First-principles data

formula; case; theory; remark; result
β-Ga2O3; Cr(Ga) center, charge +2, spin 1/2, on the Ga site with 4 O at a mean 1.84 Å, about Cs symmetry, nucleus: O with 1 Cr at 1.71 Å and 2 Ga at 1.92 to 2.13 Å, 1.71 Å from the atom with the most spin, mean of 2 alike; PBEsol on HSE06 geometries; -; "isotropic hyperfine interaction with the oxygen-17 nucleus 3.39 MHz; oxygen-17 anisotropic hyperfine constant b, defined by A∥ = a + 2b -8.66 MHz; Voronoi atomic spin population ρ 0.018 electrons"
a-In-Ga-Zn-O (In:Ga:Zn = 3:2:1) containing an H_i defect; simulation cell of 174 atoms, sample ID 6; DFT-HSE06; "a learned potential made the glass; not checked against measurements; the RPA puts such levels lower in energy"; "thermodynamic transition level (+1/-1) below EC (most favorable site per charge state, only hydride configurations at q = -1) -0.99 eV; thermodynamic (+1/-1) level measured downwards from the conduction band minimum, with the site optimized separately for each charge state -0.67 eV"